First-principles data

We ran CCSD(T)//ωB97X-D3(BJ) on O atom elimination from TeOBr2 upon gas-phase electron capture to leave the TeBr2⁻ anion (remark: not checked against measurements) and found that its thermodynamic threshold energy at 0 K is 0.94 eV. We ran CCSD(T)//ωB97X-D3(BJ) on the gas-phase dissociative electron attachment e⁻ + SiHFBrI → SiHFBr⁻ + I (remark: not checked against measurements) and found that its thermodynamic threshold energy at 0 K is 0.97 eV. When the gas-phase dissociative ionization e⁻ + MoCp(CO)2 → MoCp(CO)⁺ + CO + 2 e⁻ is calculated with B2GP-PLYP-D3(BJ)//ωB97X-D3(BJ) (remark: not checked against measurements), the thermodynamic threshold energy at 0 K is 8.69 eV. We ran CCSD(T)//ωB97X-D3(BJ) on electron-impact dissociative attachment of CF3CH2OH gas forming CF2CH2OH and F⁻ (parent molecule: 2,2,2-trifluoroethanol) (remark: not checked against measurements) and found that its thermodynamic threshold energy at 0 K is 2.10 eV.